{"formula": "A15 Nb₃Sn", "case": "Nb_Sn⁰ defect, 32-atom host supercell, Sn-rich regime", "xc": "PET-MAD-S 1.6 (machine-learned potential)", "formation enthalpy [eV]": 1.29}
{"formula": "ordered Na₀.₅Li₀.₅YSe₂", "sg": "C2/m, No. 12", "xc": "MACE-MPA-0 (machine-learned potential)", "average volume per atom [Å3/atom]": 24.8}
{"formula": "Ge₃Si₂C", "sg": "Imm2, No. 44", "xc": "r2SCAN+D3(BJ)", "remark": "doubtful: it includes the strain energy of another functional's geometry", "E_form [eV/atom]": 0.34}
{"formula": "WC-type TaC", "sg": "P6̄m2, No. 187", "case": "v_Ta⁰ defect, 36-atom host supercell, Ta-rich regime", "xc": "PET-MAD-S 1.6 (machine-learned potential)", "formation enthalpy [eV]": 3.81}
{"formula": "NaO3Cl", "sg": "P21/m", "lab value": "NaO3Cl (P213): formation enthalpy = -83.6 kcal/mol (291 K)", "xc": "PBEsol", "E_form [eV/atom]": -0.77}
{"formula": "ScAlN2", "sg": "P4/mmm", "xc": "RPBE", "G_H [GPa]": 158.1, "Hill-averaged Young's modulus [GPa]": 376.1, "ScN–AlN mixing energy (Fm3̄m endmembers as reference) [meV per atom]": 191.4, "Hill-averaged Poisson ratio": 0.190, "aggregate compressional wave velocity V_P [km/s]": 10.17, "transverse sound velocity v_t of the polycrystalline aggregate [km/s]": 6.296}
{"formula": "L11 CoPt", "sg": "R-3m", "case": "(11-20) surface, 6.7 Å film", "xc": "PBEsol", "average nearest-neighbor distance ⟨d_NN⟩ [Å]": 2.499, "geometric slab thickness excluding atomic radii [Å]": 5.251, "shortest interatomic distance [Å]": 2.391}
{"formula": "TaTiCo6Al4", "sg": "Pmm2", "xc": "PBE", "Ta–neighbour distance averaged over the 8 closest atoms [Å]": 2.547}